First-principles data

According to r2SCAN+rVV10, Ru-99 Moessbauer spectrometry of Ag2PbRuBr8 (P2/m) has a δ(Ru) relative to metallic Ru of -0.59 mm/s, a Ru quadrupole interaction eQV_zz of 0.71 mm/s, a Vzz(Ru) of 9.23 ×10²¹ V/m² and a ruthenium electric field gradient (EFG) asymmetry parameter of 0.59.
According to r2SCAN, Ru-99 Moessbauer spectrometry of Mg8RuSn2 (Immm) has a δ(Ru) relative to metallic Ru of -0.43 mm/s, a Ru quadrupole interaction eQV_zz of -0.50 mm/s, a Vzz(Ru) of -6.41 ×10²¹ V/m² and a ruthenium electric field gradient (EFG) asymmetry parameter of 0.66.
At the r2SCAN level, Ru-99 Moessbauer spectrometry of GaCrRuO6 (P4_2nm) shows a δ(Ru) relative to metallic Ru of 0.10 mm/s, a Ru quadrupole interaction eQV_zz of -0.27 mm/s, a Vzz(Ru) of -3.42 ×10²¹ V/m² and a ruthenium electric field gradient (EFG) asymmetry parameter of 0.73.
At the r2SCAN level, Ru-99 Moessbauer spectrometry of Ru2AlGe (Fm-3m) shows a δ(Ru) relative to metallic Ru of -0.54 mm/s and a Ru quadrupole interaction eQV_zz of 0.00 mm/s.
At the r2SCAN level, Ru-99 Moessbauer spectrometry of ScRuSn (I4/mmm) shows a δ(Ru) relative to metallic Ru of -0.32 mm/s, a Ru quadrupole interaction eQV_zz of 0.36 mm/s, a Vzz(Ru) of 4.71 ×10²¹ V/m² and a ruthenium electric field gradient (EFG) asymmetry parameter of 0.29.
According to r2SCAN, the 99Ru Mössbauer spectrum of Sc4RuPd2Sn (R-3m) has a δ(Ru) relative to metallic Ru of 0.10 mm/s, a Ru quadrupole interaction eQV_zz of 0.34 mm/s, a Vzz(Ru) of 4.34 ×10²¹ V/m² and a ruthenium electric field gradient (EFG) asymmetry parameter of 0.00.
At the r2SCAN level, the 99Ru Mössbauer spectrum of NbRu2Zn (Fm-3m) shows a δ(Ru) relative to metallic Ru of -0.27 mm/s and a Ru quadrupole interaction eQV_zz of 0.00 mm/s.
According to r2SCAN, Ru-99 Moessbauer spectrometry of V6RuGe (Pm-3) has a δ(Ru) relative to metallic Ru of 0.38 mm/s and a Ru quadrupole interaction eQV_zz of 0.00 mm/s.
According to r2SCAN, the 99Ru Mössbauer spectrum of SrRuO4 (I41/amd) has a δ(Ru) relative to metallic Ru of 0.46 mm/s, a Ru quadrupole interaction eQV_zz of -0.43 mm/s, a Vzz(Ru) of -5.54 ×10²¹ V/m² and a ruthenium electric field gradient (EFG) asymmetry parameter of 0.00.
At the r2SCAN level, Ru-99 Moessbauer spectrometry of ZrRuIrIn (F-43m) shows a δ(Ru) relative to metallic Ru of -0.58 mm/s and a Ru quadrupole interaction eQV_zz of 0.00 mm/s.
At the r2SCAN level, Ru-99 Moessbauer spectrometry of Ru2NiSi (P4/mmm) shows a δ(Ru) relative to metallic Ru of -0.31 mm/s, a Ru quadrupole interaction eQV_zz of 0.22 mm/s, a Vzz(Ru) of 2.82 ×10²¹ V/m² and a ruthenium electric field gradient (EFG) asymmetry parameter of 0.18.
According to r2SCAN, Ru-99 Moessbauer spectrometry of Y2RuIr3Ge4 (P-4m2) has a δ(Ru) relative to metallic Ru of -0.47 mm/s, a Ru quadrupole interaction eQV_zz of 0.39 mm/s, a Vzz(Ru) of 5.03 ×10²¹ V/m² and a ruthenium electric field gradient (EFG) asymmetry parameter of 0.00.
According to r2SCAN, Ru-99 Moessbauer spectrometry of Ba4MnRuO8 (Cmmm) has a δ(Ru) relative to metallic Ru of 0.00 mm/s, a Ru quadrupole interaction eQV_zz of -0.08 mm/s, a Vzz(Ru) of -1.01 ×10²¹ V/m² and a ruthenium electric field gradient (EFG) asymmetry parameter of 0.09.
At the r2SCAN level, the 99Ru Mössbauer spectrum of ZrRu4Zn2Ge (P4/mmm) shows a δ(Ru) relative to metallic Ru of -0.47 mm/s, a Ru quadrupole interaction eQV_zz of -0.14 mm/s, a Vzz(Ru) of -1.83 ×10²¹ V/m² and a ruthenium electric field gradient (EFG) asymmetry parameter of 0.28.
At the r2SCAN level, Ru-99 Moessbauer spectrometry of BaMgRu2O8 (P-3) shows a δ(Ru) relative to metallic Ru of 0.46 mm/s, a Ru quadrupole interaction eQV_zz of 0.27 mm/s, a Vzz(Ru) of 3.45 ×10²¹ V/m² and a ruthenium electric field gradient (EFG) asymmetry parameter of 0.00.
According to r2SCAN, Ru-99 Moessbauer spectrometry of Y4RuRh (I4_1/amd) has a δ(Ru) relative to metallic Ru of 0.35 mm/s, a Ru quadrupole interaction eQV_zz of -0.02 mm/s, a Vzz(Ru) of -0.31 ×10²¹ V/m² and a ruthenium electric field gradient (EFG) asymmetry parameter of 0.00.
At the r2SCAN level, the 99Ru Mössbauer spectrum of Ca2La2Ru (P4/mmm) shows a δ(Ru) relative to metallic Ru of 0.02 mm/s, a Ru quadrupole interaction eQV_zz of -0.84 mm/s, a Vzz(Ru) of -10.8 ×10²¹ V/m² and a ruthenium electric field gradient (EFG) asymmetry parameter of 0.00.
At the r2SCAN level, the 99Ru Mössbauer spectrum of Ta3FeRu2 (Cmmm) shows a δ(Ru) relative to metallic Ru of 0.08 mm/s, a Ru quadrupole interaction eQV_zz of 0.15 mm/s, a Vzz(Ru) of 1.90 ×10²¹ V/m² and a ruthenium electric field gradient (EFG) asymmetry parameter of 0.45.
At the r2SCAN level, Ru-99 Moessbauer spectrometry of Sc4HfRu (P4/mmm) shows a δ(Ru) relative to metallic Ru of -0.02 mm/s, a Ru quadrupole interaction eQV_zz of 0.42 mm/s, a Vzz(Ru) of 5.40 ×10²¹ V/m² and a ruthenium electric field gradient (EFG) asymmetry parameter of 0.00.
According to r2SCAN, Ru-99 Moessbauer spectrometry of LaRu2PdGa4 (R-3m) has a δ(Ru) relative to metallic Ru of -0.51 mm/s, a Ru quadrupole interaction eQV_zz of 0.05 mm/s, a Vzz(Ru) of 0.59 ×10²¹ V/m² and a ruthenium electric field gradient (EFG) asymmetry parameter of 0.00.
At the r2SCAN level, Ru-99 Moessbauer spectrometry of La4Ru2Ag5 (P2/m) shows a δ(Ru) relative to metallic Ru of 0.12 mm/s, a Ru quadrupole interaction eQV_zz of -0.52 mm/s, a Vzz(Ru) of -6.75 ×10²¹ V/m² and a ruthenium electric field gradient (EFG) asymmetry parameter of 0.13.
At the r2SCAN level, Ru-99 Moessbauer spectrometry of BaRu2Si2 (I4/mmm) shows a δ(Ru) relative to metallic Ru of -0.36 mm/s, a Ru quadrupole interaction eQV_zz of 0.69 mm/s, a Vzz(Ru) of 8.93 ×10²¹ V/m² and a ruthenium electric field gradient (EFG) asymmetry parameter of 0.00.
According to r2SCAN, the 99Ru Mössbauer spectrum of CaRu2Si2 (Fddd) has a δ(Ru) relative to metallic Ru of -0.21 mm/s, a Ru quadrupole interaction eQV_zz of 0.86 mm/s, a Vzz(Ru) of 11.1 ×10²¹ V/m² and a ruthenium electric field gradient (EFG) asymmetry parameter of 0.06.
According to r2SCAN+rVV10, the 99Ru Mössbauer spectrum of C5H18Cl3N5O3RuS (P21) has a δ(Ru) relative to metallic Ru of -0.40 mm/s, a Ru quadrupole interaction eQV_zz of -0.73 mm/s, a Vzz(Ru) of -9.45 ×10²¹ V/m² and a ruthenium electric field gradient (EFG) asymmetry parameter of 0.90.
According to r2SCAN, Ru-99 Moessbauer spectrometry of LaMg2Ru (Cmcm) has a δ(Ru) relative to metallic Ru of -0.23 mm/s, a Ru quadrupole interaction eQV_zz of 0.88 mm/s, a Vzz(Ru) of 11.3 ×10²¹ V/m² and a ruthenium electric field gradient (EFG) asymmetry parameter of 0.08.
According to r2SCAN, Ru-99 Moessbauer spectrometry of TaMnRuGe (F-43m) has a δ(Ru) relative to metallic Ru of -0.33 mm/s and a Ru quadrupole interaction eQV_zz of 0.00 mm/s.
According to r2SCAN, Ru-99 Moessbauer spectrometry of Sc3NiRu2In3 (P-62m) has a δ(Ru) relative to metallic Ru of -0.18 mm/s, a Ru quadrupole interaction eQV_zz of 0.33 mm/s, a Vzz(Ru) of 4.31 ×10²¹ V/m² and a ruthenium electric field gradient (EFG) asymmetry parameter of 0.00.
According to r2SCAN+rVV10, Ru-99 Moessbauer spectrometry of K3RuCl6 (P2_1/c) has a δ(Ru) relative to metallic Ru of -0.66 mm/s, a Ru quadrupole interaction eQV_zz of 1.40 mm/s, a Vzz(Ru) of 18.0 ×10²¹ V/m² and a ruthenium electric field gradient (EFG) asymmetry parameter of 0.24.
At the r2SCAN level, the 99Ru Mössbauer spectrum of Ta3W2Ru (P4/mmm) shows a δ(Ru) relative to metallic Ru of -0.05 mm/s, a Ru quadrupole interaction eQV_zz of -0.45 mm/s, a Vzz(Ru) of -5.85 ×10²¹ V/m² and a ruthenium electric field gradient (EFG) asymmetry parameter of 0.00.
According to r2SCAN, Ru-99 Moessbauer spectrometry of YRuGa4 (P2_1/m) has a δ(Ru) relative to metallic Ru of -0.39 mm/s, a Ru quadrupole interaction eQV_zz of 0.35 mm/s, a Vzz(Ru) of 4.54 ×10²¹ V/m² and a ruthenium electric field gradient (EFG) asymmetry parameter of 0.98.
According to r2SCAN, Ru-99 Moessbauer spectrometry of TiMnRuGe (I-4m2) has a δ(Ru) relative to metallic Ru of -0.33 mm/s, a Ru quadrupole interaction eQV_zz of 0.35 mm/s, a Vzz(Ru) of 4.54 ×10²¹ V/m² and a ruthenium electric field gradient (EFG) asymmetry parameter of 0.00.
At the r2SCAN level, Ru-99 Moessbauer spectrometry of La2RuZn16 (R3m) shows a δ(Ru) relative to metallic Ru of -0.55 mm/s, a Ru quadrupole interaction eQV_zz of 0.26 mm/s, a Vzz(Ru) of 3.38 ×10²¹ V/m² and a ruthenium electric field gradient (EFG) asymmetry parameter of 0.00.